## K2ZrRe2N6 in C2/m
r²SCAN results
nearest neighbours (Re–N): 1.76 Å
nearest neighbours (Zr–N): 2.19 Å
nearest neighbours (K–N): 3.04 Å